Calculations on P$_{\mathrm{O}}$ in sapphire (Al$_{2}$O$_{3}$) (defect charge of -1) with DFT (r2SCAN) yield an average partial charge from Bader analysis of 2 aluminum atoms 2.1 Å away from the defect center of 2.44 e, an average partial charge from Bader analysis of 2 aluminum atoms 2.2 Å away from the defect center of 2.46 e, an average partial charge from Bader analysis of 6 oxygen atoms 2.8 Å away from the defect center of -1.67 e, an average partial charge from Bader analysis of 4 oxygen atoms 2.9 Å away from the defect center of -1.69 e and a Bader charge of one O atom 3.0 Å from the defect center of -1.68 e.